First-principles data

We ran r2SCAN on NaGeNbO<sub>5</sub> (P2<sub>1</sub>/c) and found that its field gradient Vzz (Na) is 1.23 ×10²¹ V/m², its field gradient's asymmetry (Na) is 0.29, its quadrupole coupling size (Na) is 3.10 MHz, its highest NQR line (Na) is 1.57 MHz, its field gradient Vzz (Ge) is 2.04 ×10²¹ V/m² and its field gradient's asymmetry (Ge) is 0.99.
When ScLa<sub>2</sub>Ca (P4/mmm) is calculated with r2SCAN, the mean spins with what they induce (Ca) is 0.25 μB and the mean spins with what they induce (La) is 0.16 μB.
When Bi<sub>2</sub>LiNa<sub>3</sub>O<sub>6</sub> (C2/m) is calculated with r2SCAN, the energy of formation is -1.5 eV per atom.
We ran r2SCAN on Co<sub>2</sub>Fe<sub>5</sub> (P-1) and found that its mean Bader basin volume (Fe) is 11.3 Å³ and its mean Bader basin volume (Co) is 11.7 Å³.
When In<sub>2</sub>Pd<sub>3</sub> (P6<sub>3</sub>/mmc) is calculated with r2SCAN, the colour CIELAB (L*) is 84, the colour CIELAB (a*) is -1, the colour CIELAB (b*) is 5 and the colour CIELAB (C*) is 5.
When Pd<sub>4</sub>YLa (Cmcm) is calculated with r2SCAN, the elastic constant (C11) is 152 GPa, the elastic constant (C12) is 79.3 GPa, the elastic constant (C13) is 76.8 GPa, the elastic constant (C22) is 162 GPa, the elastic constant (C23) is 79.9 GPa and the elastic constant (C33) is 154 GPa.
When ThAu2Al2 (P4/nmm) is calculated with r2SCAN, the states at the Fermi level is 0.36 per eV per atom.
We ran r2SCAN on Ag<sub>2</sub>MgCa (R-3m) and found that its plasma frequency is 6.51 eV, its rms Fermi velocity is 9.11 ×10⁵ m/s, its resistivity times mean free path is 11.0 ×10⁻¹⁶ Ω m², its lowest plasma frequency is 5.19 eV, its highest plasma frequency is 7.08 eV and its resistivity times mean free path along best axis is 9.51 ×10⁻¹⁶ Ω m².
We ran r2SCAN on SnIn<sub>2</sub>ZnBa (Imm2) and found that its wavelength (dip in reflectance) is 550 nm and its reflectance (dip in reflectance) is 58 %.
We ran r²SCAN+U shifted to the HSE06 gap on VMgF<sub>5</sub> (C2/c) and found that its refractive index at 589 nm (along c) is 1.44, its refractive index at 589 nm (perpendicular to the bc plane) is 1.50 and its refractive index at 589 nm (along b) is 1.50.
When KSbS2 (C2/c) is calculated with r²SCAN+rVV10 shifted to the HSE06 gap, the refractive index at long wavelengths is 2.42, the electronic permittivity is 5.86, the refractive index at 589 nm is 2.67, the birefringence at long wavelengths is 0.540, the birefringence at 589 nm is 0.746 and the onset of direct absorption at 1 per μm is 2.39 eV.
We ran r2SCAN on tetragonal RhTi and found that its calculated band gap is 0.0 eV. When RhTi (phase not stated) is measured, the band gap is 0 eV (a metal, no gap).
We ran r2SCAN on Na<sub>2</sub>KPO<sub>2</sub>S<sub>2</sub> (C2) and found that its electron mass (at 6° from the normal to the ab plane) is 0.38 m_e, its electron mass (along b) is 0.42 m_e and its electron mass (at 6° from a) is 0.48 m_e.
We ran r2SCAN on RuV<sub>2</sub>Ti (Immm) and found that its reflectance (450 nm) is 59 %, its reflectance (550 nm) is 61 %, its reflectance (633 nm) is 58 % and its reflectance (650 nm) is 58 %.
When W<sub>7</sub>Nb (P4/mmm) is calculated with r2SCAN, the absorption of a small sphere in water (400 to 700 nm) is 11 μm²/μm³ and the absorption of a small sphere in water (700 to 1350 nm) is 4.6 μm²/μm³.
When ZrAg<sub>3</sub>RbS<sub>4</sub> (P-43m) is calculated with r²SCAN+rVV10, the mean Bader charge (Rb) is 0.84 e, the mean Bader charge (Ag) is 0.36 e, the mean Bader charge (Zr) is 1.99 e and the mean Bader charge (S) is -0.97 e.